We ran r²SCAN on Fe3CoP2 (space group Pmc2_1) and found that its first-neighbor distance r(Fe–P) is 2.11 Å and its first-neighbor distance r(Co–P) is 2.30 Å.
We ran r²SCAN on Ru2NbSi (space group P4/mmm) and found that its first-neighbor distance r(Ru–Si) is 2.51 Å and its first-neighbor distance r(Ru–Nb) is 2.76 Å.
We ran r2SCAN+U on Tl3Zn2NiF9 (space group P-3m1) and found that its first-neighbor distance r(Ni–F) is 2.04 Å, its first-neighbor distance r(Zn–F) is 2.06 Å and its first-neighbor distance r(Tl–F) is 2.90 Å.
We ran r²SCAN on YbPt3Ga2 (space group P6/mmm) and found that its first-neighbor distance r(Pt–Ga) is 2.55 Å and its first-neighbor distance r(Yb–Ga) is 3.21 Å.